First-principles data

hexagonal VWSe<sub>4</sub> (space group No. 187) by GGA-PBE → net spin moment 0.15 μB per atom
orthorhombic SiSn (space group No. 44) by LDA → volume 25.7 Å^3/atom
orthorhombic Mn<sub>3</sub>Co<sub>4</sub>Ni (space group No. 38) by revPBE (remark: doubtful: it includes the strain energy of another functional's geometry) → formation energy 0.15 eV per atom
rhombohedral CdZn<sub>7</sub>Te<sub>8</sub> (space group No. 160) by PET-OMAD-S (machine-learned potential) → VRH shear modulus G 21.32 GPa, E<sub>VRH</sub> 55.64 GPa, second-order elastic constant C<sub>11</sub> 80.09 GPa, second-order elastic constant C<sub>12</sub> 32.97 GPa, second-order elastic constant C<sub>13</sub> 28.39 GPa, second-order elastic constant C<sub>33</sub> 87.71 GPa
rhombohedral chromium(III) fluoride (CrF<sub>3</sub>) (space group No. 167) by LDA → theoretical band gap 0.93 eV
cubic Al<sub>3</sub>BN<sub>4</sub> (space group No. 215), +3.6% biaxial strain parallel to (001), zero out-of-plane strain by GGA-PBEsol → low-frequency dielectric constant 11.2
cubic Ba<sub>3</sub>SrTe<sub>4</sub> (space group No. 221), ε_[110] = -1%, uniaxial by MACE-MPA-0 (machine-learned potential) → strain energy per atom 0.541 meV/atom, uniaxial stress (tension positive) -0.403 GPa
orthorhombic Er<sub>4</sub>Ni<sub>2</sub>C<sub>5</sub> (space group No. 25) by GGA-PBE → volume 13.8 Å^3/atom